First-principles data

- SiMe3Cl adsorbed on bare bixbyite In2O3(111), coverage 0.56 per nm², intact: r²SCAN+rVV10 (remark: at best metastable, as a reacted form is lower in r2SCAN+rVV10) shortest interfacial Cl-In bond, adsorbate Cl to substrate In 2.94 Å, largest change in Si-Cl bond length on adsorption 0.083 Å, largest change in Si-C bond length on adsorption -0.011 Å
- BCl₃ adsorbate on a clean In₀.₅Ga₀.₅As(110) substrate, coverage 0.69 per nm², intact: r²SCAN+rVV10 (remark: the alloy is an ordered stand-in) shortest interfacial Cl-In bond, adsorbate Cl to substrate In 2.81 Å, shortest interfacial B-As bond, adsorbate B to substrate As 2.12 Å, largest change in B-Cl bond length on adsorption 0.171 Å